Simulation summary

At the DFT (LDA) level, CoPt3 in Pm-3m shows a N(E) within ~0.4 eV of EF of 1.383 states/eV per atom, a spin polarization ratio near the Fermi energy of -41.47 % and a max. atomic spin moment ms of 1.818 Bohr magnetons. When CoPt3 (Pm-3m) is measured, the ordered moment is 1.64 μB (Cu3Au type, for Co, atomically ordered).

According to vdW-DF2, Sn substituting for Pb in LaPdPb in P31m (1 in 9) has a N(E) within ~0.4 eV of EF of 0.470 states/eV per atom.